Simulation summary

## diamond cubic Si (space group Fd-3m), B on Si's site next to a vacancy of Si, in its lowest form at each charge
DD-r2SCAN results
(+1/0) defect level above the top of the valence band: 0.21 eV
∂(ε(+1/0) − E_VBM)/∂P: -31 meV/GPa
pressure coefficient of the depth of the (+1/0) charge transition level below the conduction band edge: 14 meV/GPa

## gaseous PtO2, name: platinum dioxide
ωB97M-V//ωB97X-D3(BJ) results
ground state multiplicity M: 1

## clean (0001) facet of Ru, reaction [C4H9S]* + AlMe2(OiPr) → Me* + [C4H9S]AlMe(OiPr)* (AlMe2(OiPr) = isopropoxodimethylaluminium) at a full inhibitor layer of butanethiol (bound by BuSH → C4H9S* + ½ H2; 5.7 per nm²), less one molecule per cell,, A = 1.57 nm² per cell
r2SCAN+rVV10 results
remark: not checked against measurements; the top may be a constrained point on the way into the layer
ΔETS (vs. separated reactants): -0.47 eV

## an O vacancy holding two H in amorphous InGaZnO4 (cooled at 270 K/ps)
HISS results
remark: a learned potential made the glass; not checked against measurements
σ(Ea,min) over sites for a single metal-to-metal H hop, q = 0: 0.66 eV
standard deviation σ among sites of the smallest one-hop energy barrier for converting two metal-bonded hydrogen atoms into one metal-bonded hydrogen atom and a hydroxyl at charge 0: 0.51 eV